Calculated properties

We ran r2SCAN on NaBi(SeO4)2 [C2/m] and found that its C44 is 29.4 GPa, its C55 is 22.0 GPa, its C66 is 10.2 GPa, its C15 is 2.6 GPa, its C25 is 5.4 GPa and its C35 is 4.5 GPa. When LaRhGa₂ [P2₁/m] is calculated with r2SCAN, the real part of the relative permittivity at 633 nm is -0.20 and the dielectric loss factor ε″ at 633 nm wavelength is 21. We ran r2SCAN on Pd₃Ag₃Au₂ [Immm] and found that its mean atoms-in-molecules (AIM) basin volume for Pd is 16.3 Å3, its mean atoms-in-molecules (AIM) basin volume for Ag is 15.5 Å3 and its mean atoms-in-molecules (AIM) basin volume for Au is 17.8 Å3. We ran HSE06 on Sr₂PtSn [P2₁/m] and found that its calculated band-gap energy (incl. SOC) is 0.00 eV.